Simulation summary

- CaO6S2 (R3): optB88-vdW V/N 15.7 Å³/atom